K3GeSe3 (C2/m), Ga substituting for Ge, 1 in 4 / GGA-PBEsol (remark: doubtful) / M_tot per cell: 0.500 μB / highest spin moment of any atom: 0.059 μB
famatinite-type Cu3SbSe4, Re substituting for Sb, 1 out of 4 / r²SCAN / cell parameter a: 5.631 angstrom / unit cell dimension c: 11.22 angstrom / average nearest-neighbor distance at the 4-coordinate dopant site: 2.357 angstrom / relative change in volume per atom: -1.751 %
Pt2S10Sn3 (C2/m), 2D sheet, thickness 1 layer / rVV10 / formation energy: -0.41 eV per atom
Ni4Re (I4/m) / r²SCAN / mean atomic volume: 11.2 Å3/atom